First-principles data

a single Au adatom on bare GaN(10-10) | r²SCAN+rVV10 | shortest interatomic distance to Ga at the top of the lowest hopping barrier: 2.37 Å | height above the topmost atom of the clean surface at the saddle point of the lowest-barrier hop: 2.22 Å | q_Bader at the saddle point of the easiest hop: -0.38 e | magnitude of the adatom's Hirshfeld spin moment at the transition state of the lowest-barrier hop: 0.12 μ_B